According to r2SCAN, Li2Zr2N3 (R-3m) has a density of 5.31 g/cm³, an energy above competing phases of 15 meV/atom, a cohesive energy of 5.61 eV/atom and a states at Fermi level of 0.17 per eV per atom.
At the HSE06 level, BaBi₃Ge₃As₅O₂₄ (P3) shows a magnetic moment of 0.00 μB per atom.
According to r2SCAN, Ti₃Ta₄W₁₂Ru₄Os₄Sn₃ (Cmmm) has a bulk modulus of 272 GPa.
According to HSE06, CaMo2O4 (P-1) has a calculated band gap of 1.77 eV.
According to HSE06, ZrNH (P6̄2m) has a complexity factor of the holes in HSE06 of 1.1, a hole mass in HSE06, in the lightest direction of 0.53 mₑ, a hole mass in HSE06, in the heaviest direction of 0.70 mₑ, a least vertical distance from the holes' band to the next, near its edge, in HSE06 of 0.00 eV, an assured complexity factor of the holes in HSE06 of 1.0 and an assured density-of-states mass of the holes in HSE06 of 0.59 mₑ.
At the r2SCAN+rVV10 level, a (1 0 0) slab of BaScSb₂ (P2₁/c) shows a surface energy of 0.59 J/m².
According to PET-OMAD, anharmonic (SCPH), static frequency at 300 K, on a structure that the potential relaxed and DFT didn't, Sr3As4 (Fdd2) (temperature: 300) has a static frequency of the lowest optical mode at Γ at 300 K by SCPH in a learned potential of 53 cm⁻¹.
At the r2SCAN level, Ca₃Ta₂O₈ (I4₁/a) shows a shear modulus of 62 GPa and a Young's modulus of 161 GPa.
Experimentally, Li2O (Fm-3m) has a density of 2.013 g/cm³ (given as specific gravity) and a cohesive energy of 275.99 kcal/mol (single crystal, 0 K). According to r2SCAN, Li₂O (Pnma) has a density of 2.19 g/cm³, an energy above competing phases of 89 meV/atom and a cohesive energy of 3.89 eV/atom.
At the r2SCAN+rVV10 level, Na4Ba3SrTi4Ta4O24 (Cm) shows a volume of 12.3 Å³ per atom.
At the phonons alone in r2SCAN, at 300 K level, PbPt₄Rh₃O₈ (R3̄m) shows a mean free path of electrons at 300 K in r2SCAN of 4.7 nm.
At the G₀W₀@r2SCAN (with r2SCAN's spin-orbit coupling added) level, Ba3Be4Si4B4O21 (Pmn21) shows a calculated least direct gap by G0W0 with spin-orbit coupling of 9.56 eV and a calculated excess of the least direct gap over the band gap by G0W0 with spin-orbit coupling of 0.06 eV.